compound; symmetry; system; theory; remark; result
tetragonal (P42/nmc) ZrO₂ doped with 9.38 at.% Ti (cation basis); -; 0 GPa, Zr₂₉Ti₃O₆₄ quasirandom supercell, single configuration; DFT (LDA); not checked against measurements; "smallest of the three pseudocubic lattice parameters 5.009 Å; median of the three pseudocubic lattice parameters 5.028 Å; longest pseudocubic lattice constant 5.096 Å"
bond scission in HCOOH* to give HCO* and OH* on Rh(111) with a pre-existing CO adlayer of density 6.0 nm⁻²; -; supercell area of 1.01 nm²; RPBE//rev-vdW-DF2; "the barrier may be too high, as the path starts above the reactants' lowest state; the clean surface's value is doubtful"; change in apparent activation energy relative to the clean surface, both measured from the gas phase 0.16 eV
gas-phase reaction SiCl3(CH2CH2CH3) + Si(O)(OSiH3)3 → SiCl3(CH2CH2CH2) + Si(OH)(OSiH3)3; -; "second reactant: a molecular model of a non-bridging oxygen, which is an Si-O radical; surface modeled: silica"; ωB97X-D3(BJ); -; "length of the newly formed O–H bond in the second product 0.96 Å; Mayer bond index for the O-H bond formed in the second product 0.93; q_Hirshfeld(O) at the reaction site in the second product -0.31 e"
pristine (110) facet of Mo; -; ordered monolayer of the phosphonic acid C11H23O3P (R-PO(OH)2 → RPO3H* + ½ H2, R = undec-10-enyl), coverage 3.58 molecules nm⁻², 1 per surface cell; BEEF-vdW on rev-vdW-DF2 geometries; "this kind of calculation missed its lab check; such changes were mostly too negative"; work function difference (coated minus uncoated) -1.47 eV
N adatom on Ru(0001) already carrying 5.9 NH species/nm²; -; supercell area of 1.02 nm²; r²SCAN+rVV10//rev-vdW-DF2; the same calculation in rev-vdW-DF2 missed its lab check on clean surfaces; "formation energy (reference species: NH₃(g), H₂(g)) 0.21 eV; E_ads − E_ads(clean surface), positive if weaker 0.59 eV"
interstitial C at the Σ3 (112)[1-10] symmetric tilt grain boundary in L12 Al3Sc; -; areal solute density 0.61 atoms/nm²; PBEsol + Landauer transport; "the same calculation in r2SCAN missed its lab check on pure metals' clean boundaries; may not be converged"; "Δγ_GB (specific resistance change from the clean GB) 0.090 fΩ m²; RA 1.83 fΩ m²; mean electron reflection probability 50.8 %; Landauer conductance per unit cross-sectional area 0.2779 ×10¹⁵ S/m²"
bare TiN(100); -; Ru atom (bonded to 7 C) of intact adsorbed tricarbonyl(1,3-cyclohexadiene)ruthenium, coverage 0.86 per nm²; r²SCAN ΔSCF on r²SCAN+rVV10 geometries; "not checked against measurements; less sure for a transition metal in a compound"; "core-level Ru 3d5/2 binding-energy shift (relative to Ru bonded to 7 C in gaseous Ru(chd)(CO)3, after adding the adsorbate-free surface's work function) -2.81 eV; initial-state part of the Ru 3d5/2 shift (relative to Ru bonded to 7 C in gaseous Ru(chd)(CO)3, after adding the adsorbate-free surface's work function) -0.80 eV; final-state (screening) part of the Ru 3d5/2 shift (relative to Ru bonded to 7 C in gaseous Ru(chd)(CO)3, after adding the adsorbate-free surface's work function) -2.01 eV"
Cl–Au pair (neutral atoms, isolated); -; energies in the center-of-mass system, collision at zero impact parameter, lowest state found; scalar-relativistic MP2; "not checked against measurements; less sure, as one determinant describes the pair poorly"; internuclear separation at closest approach for E = 1000 eV 0.609 Å
(101)-oriented alpha-cristobalite SiO₂ with 4.9 Q3 Si-OH surface sites per nm²; -; "band of the Hf-N stretch of N bonded to two C and Hf (mixed with the rock of CH3 bonded to N; one mode per cell) at the reacting site after the step O-H* + HfCp(NMe2)3 → O-Hf(C5H5)(NMe2)2* + HNMe2, 1.6 nm² surface cell"; DFT (PBEsol); "not checked against measurements; the product may have lower forms"; infrared band strength per cell for out-of-plane polarisation 0.6 km/mol
Al(CH3)Cl2 adsorbed on Al/Ni-terminated NiAl(110); -; -; rev-vdW-DF2; this method missed its lab check; "surface binding energy of the adsorbate, E_b (negative if bound) -1.54 eV; ΔE_form (ref. Al(s), CH₄(g), HCl(g), H₂(g)) -3.07 eV"
Ru in place of one Ir atom in the top plane of the Ir(111) surface; -; -; RPBE on rescaled rev-vdW-DF2 geometries; the same calculation in rev-vdW-DF2 missed its lab check on pure metals; "substitution energy of Ru for Ir relative to bulk Ru and bulk Ir 0.10 eV; E_seg (vs. equivalent site 4.4 Å deep, negative when this site is preferred) 0.27 eV"
clean (111) surface of copper; -; "tetrakis(dimethylamido)hafnium adsorbed on a full inhibitor layer of HCOOH (bound by HCOOH → CHO2* + ½ H2; 6.7 per nm²), less one molecule per cell,, in-plane cell area 1.48 nm², pressure of the gas 10 Pa"; transition-state theory on optB88-vdW//r²SCAN+rVV10; "not checked against measurements; the inhibitors move aside, over an unknown barrier; with estimated vibrations"; common logarithm of the fraction of sites occupied by the intact molecule at equilibrium at 250 °C, disregarding reactions -2.1
InGaZnO₄ (amorphous, low density, 5.24 g/cm³); -; "O atom (bonded to 2 In and 1 Zn; 3.60 Å from the defect) at an O vacancy (charge 0; the missing O was bonded to 2 In and 2 Zn; nearest metals In at 1.7 Å, Zn at 1.9 Å, In at 2.1 Å, Zn at 2.1 Å and Ga at 3.4 Å)"; DFT (r2SCAN); "such values missed their lab check; a learned potential made the glass"; "¹⁷O NMR quadrupolar coupling parameter C_Q 4.82 MHz; asymmetry parameter η of the electric field gradient tensor 0.47"
gas-phase dissociative electron attachment e⁻ + GaMe2Et → GaMeEt + CH3⁻; -; -; r²SCAN-D4//ωB97X-D3(BJ); not checked against measurements; thermodynamic threshold (T = 0 K) 3.09 eV
Si(100)-(2×1) surface with every surface dimer terminated by one H per atom; -; etch step (*Si)2(*SiH)SiH + NH3(g) → (*Si)(*SiH)SiH(NH2) + *SiH (NH3 breaking the Si-Si back bond), 1.18 nm² supercell; r²SCAN+rVV10; -; "new Si–N bond length in the product 1.71 Å; new Si–H bond length in the product 1.49 Å"
threefold-coordinated Ga atom with one dangling bond and three N neighbours, near the interface between Al₂O₃ and Al₀.₂₅Ga₀.₇₅N(0001); -; 0.9 Å into the Al0.25Ga0.75N from interface 1, the Ga face, (0001), of Al0.25Ga0.75N against Al2O3, total charge 0, reaction: Ga-H + H′2 → Ga-H′ + HH′; DFT (r2SCAN); "one path at one site in one model; only H's modes are counted; not checked against measurements"; "ZPE(TS) − ZPE(initial state), H isotope -0.053 eV; zero-point correction to the forward migration or reaction barrier for ²H -0.037 eV; change in reverse barrier height due to zero-point energy, H case -0.039 eV; ΔZPE‡_rev (D) -0.027 eV; change in reaction energy due to zero-point energy, for hydrogen -0.014 eV; zero-point vibrational energy (ZPVE) correction to the energy of reaction, deuterium case -0.010 eV"
aminated monoclinic HfO2(001), with 3.8 bridging NH2 and 3.8 bridging OH per nm²; -; "Cl atom (bonded to Hf of the surface; accepting an H bond from N, accepting an H bond from O) of reacted SiMe3Cl (split into C3H9Si (on N) and Cl (on Hf)), coverage 0.95 per nm²"; r²SCAN on r²SCAN+rVV10 geometries; "the surface is metastable, as it has a lower form; other products may be lower"; "Bader effective charge of chlorine in the ground state -0.74 e; atoms-in-molecules (AIM) charge on Cl with the core vacancy present and its charge counted 0.03 e; Bader electrons gained by the adsorbate upon core-hole creation (overestimates the charge transfer) 0.20"
C; Fd-3m; Ga on C's site, net spin 1 μB at charge 0 and 0 μB at charge -1; DFT (r2SCAN); -; "ΔQ (0/-1) 0.46 amu^½ Å; largest single-atom relaxation between charge states 0 and -1 0.04 Å"
single F atom inserted into amorphous Ti₄₂Si₈N₅₀; -; single cell, lowest-energy site, Ti neighbors at 2.10, 2.17, 2.17 and 2.46 Å, no ZPE; RPBE on rescaled r²SCAN geometries; "not checked against measurements; a most stable site has a host atom moved to another place, and a lower one may have been missed; a learned potential made the glass"; incorporation energy per atom at the most stable site (F₂ gas reference) -3.56 eV
Sr–Y pair (neutral atoms, isolated); -; lowest electronic state found, relative to the separated-atom limit; scalar-relativistic CCSD(T); not checked against measurements; "interatomic potential at 1.6 Å 23.75 eV; interatomic potential at 1.8 Å 12.15 eV; interatomic potential at 3 Å 0.334 eV"
4H-SiC; P6₃mc; Ir substituting for Si, at the h site of Si, total magnetic moment 1 μ_B for q = 0 and 2 μ_B for q = -1; DD-r²SCAN + one-dimensional multiphonon theory with HSE06 coupling; "from an extrapolated curve; such values missed their lab check badly, and real capture can be far faster"; σ_n(T = 300 K) for direct multiphonon capture of an electron at a defect of charge 0 8.1e-18 cm²
Ga2O3; C2/m; cleavage on the (-201) plane, β-gallia-type structure, axes b < c < a, β = 104°; DFT (r2SCAN); "this method missed its lab check; leaves out plastic flow and lattice trapping"; "Griffith K_Ic for the least tough crack-front direction 0.64 MPa m^0.5; Griffith K_Ic for the toughest crack-front direction 0.66 MPa m^0.5"
hydrogenated amorphous silicon carbide (SiC:H) with 42% H (modelled as Si40C44H60); -; one HF molecule, at one cell's bottleneck, in a ring of 9 Si and 9 C atoms, centred 1.58 Å from the nearest atom of the undisturbed glass, closest contact H to H 1.51 Å; rev-vdW-DF2 on r²SCAN+rVV10 geometries; "not checked against measurements; the glass is a bond-switching model"; "bottleneck energy of the easiest permeation path through the glass, relative to the permeant in vacuum 0.80 eV; diffusion activation energy E_D (maximum along the most favourable pathway through the glass, measured from the most stable site) 1.20 eV"
the gas-phase oxidative addition CuCp + Si2H6 → Cu(SiH3)2Cp; -; -; ωB97X-D3(BJ); the bond is only partly broken in the product; "ΔS_rxn at 298 K and 1 bar -136.8 J/(mol K); zero-point vibrational energy contribution to the heat of reaction 8.7 kJ mol⁻¹"